{"formula": "Nb at the coincidence interface of Ru(0001) with bcc Ta(110)", "case": "most stable site, one solute atom per 0.76 nm², matched at 6:5 surface cells, rotated by 19.5°, Ta strained by 0.2% and -1.8%", "xc": "r²SCAN", "remark": "an idealized interface, with no sites tried inside the Ta", "shortest Nb-Ru distance from the solute [Å]": 2.64, "Q_Bader(Nb solute) [e]": 1.32, "atomic magnetic moment of the Nb solute, Hirshfeld partitioning [μ_B]": 0.00, "Voronoi volume of the Nb solute [Å3]": 14.0}